Simulation summary

Task: estimate the GGA-PBEsol result for the (101) surface of YScAg₄ (P4/mmm) (film thickness 10.0 Å).
Answer: WF 4.29 eV

Q: What does r2SCAN-L give for a (010) thin film of MgSc₃Zn (~10 Å thick ({001} of the parent tetragonal lattice), outermost Sc replaced by Lu)?
A: The WF is 3.34 eV.

Q: What does GGA-PBEsol give for the (110) surface of RuCo₂Al₃ (P4/mmm) (film thickness 4.1 Å)?
A: The WF is 4.76 eV.

Q: What does r²SCAN give for the (101̄0) surface of RhZn₂Al₆ (P6̄2m) (film thickness 18.4 Å)?
A: The WF is 4.54 eV.

Q: What does GGA-PBEsol give for a (110) film of ScZr4N5 (about 10 Å thick ({210} on the underlying cubic axes), with O for the outermost N)?
A: The WF is 2.63 eV.

Task: estimate the GGA-PBEsol result for the (010) surface of LaFe₂C₂ (Fddd) (film thickness 4.3 Å).
Answer: WF 3.12 eV

Q: What does HSE give for the (112̄0) surface of TaVN (P3m1) (film thickness 6.0 Å)?
A: The WF is 3.53 eV.

Task: estimate the HSE result for the (100) surface of MgLaRhGe2 (I-4m2) (10.4 Å film).
Answer: WF 3.61 eV

Task: estimate the r2SCAN+SOC result for the (110) surface of MgY₂Se₃ (I4/mmm) (film thickness 11.2 Å).
Answer: WF 2.77 eV

Task: estimate the AM05 result for the (001) surface of Mn₂Ni₄Zn₃ (C2/m) (film thickness 7.4 Å).
Answer: WF 3.78 eV

Q: What does r²SCAN give for the (100) surface of LaGa₃ (C2/m) (film thickness 10.9 Å)?
A: The WF is 3.74 eV.

Task: estimate the MS0 result for the (10-10) surface of ScHfP2 (R-3m) (4.2 Å film).
Answer: WF 3.87 eV

Task: estimate the vdW-DF-cx result for a (001) film of LaAlGe2 (about 7 Å thick (on the ordered crystal's own axes)).
Answer: WF 3.67 eV

Task: estimate the GGA-PBEsol result for the (111) surface of Nb₂Ru₆B (Fm3̄m) (film thickness 18.2 Å).
Answer: WF 5.12 eV

Task: estimate the r²SCAN result for a neutral zirconium antisite on the titanium site (ZrTi) in a sheet of ZrTi₃Te₈ (36 atoms per supercell).
Answer: WF 4.97 eV

Q: What does vdW-DF-cx give for the (100) surface of Ba₈Ca (I4/mmm) (film thickness 12.8 Å)?
A: The WF is 0.52 eV.

Q: What does r²SCAN give for the (001) surface of MoNi2 (I4/mmm) (5.4 Å film)?
A: The WF is 3.99 eV.

Task: estimate the LDA result for a (111) thin film of Ir₆Al₂B (around 9 Å in thickness, indices relative to the ordered structure's axes, outermost Al exchanged for Ga).
Answer: WF 5.42 eV

Q: What does EV93 give for a (110) thin film of Sr₂CaMg₃ (roughly 9 angstroms thick, using the ordered phase's crystallographic axes)?
A: The WF is 2.69 eV.

Task: estimate the r²SCAN result for the (101̄0) surface of Y₃Ir₂NiAl₃ (P6̄2m) (film thickness 17.9 Å).
Answer: WF 3.07 eV

Q: What does HISS give for the (101) surface of RhCu5 (P4/mmm) (10.0 Å film)?
A: The WF is 4.44 eV.

Q: What does r²SCAN give for the (001) surface of TiCuB (Cmcm) (film thickness 7.5 Å)?
A: The WF is 4.02 eV.

Q: What does HISS give for the (112̄0) surface of YNi₄GaAl₂ (R3̄m) (film thickness 4.0 Å)?
A: The WF is 4.32 eV.

Q: What does r²SCAN give for the (001) surface of TaTi₄C₅ (I4/m) (film thickness 4.3 Å)?
A: The WF is 3.56 eV.

Q: What does rVV10 give for the (001) surface of RuRh₄ (I4/m) (film thickness 5.7 Å)?
A: The WF is 5.17 eV.

Task: estimate the GGA-PBEsol result for the (100) surface of Ag3CuIn (Pnma) (3.5 Å film).
Answer: WF 4.30 eV

Q: What does GGA-PBEsol give for the (111) surface of Ti₆CSb₂ (Fm3̄m) (film thickness 9.6 Å)?
A: The WF is 4.05 eV.

Task: estimate the r2SCAN+D3(BJ) result for the (010) surface of beta-RbCO₂ (film thickness 11.3 Å).
Answer: WF 3.93 eV

Q: What does r2SCAN+rVV10 give for the (110) surface of Zr₂Ni₂GeSb (I4̄2d) (film thickness 8.4 Å)?
A: The WF is 4.24 eV.

Q: What does r²SCAN give for the (110) surface of Mg₅Zn (P4/mmm) (film thickness 11.2 Å)?
A: The WF is 3.73 eV.

Q: What does GGA-PBEsol give for the (112̄0) surface of BaCu₂In (R3̄m) (film thickness 4.5 Å)?
A: The WF is 3.20 eV.

Task: estimate the PBEsol+D3 result for the (100) surface of AuCu2Zn (I4/mmm) (7.5 Å film).
Answer: WF 4.62 eV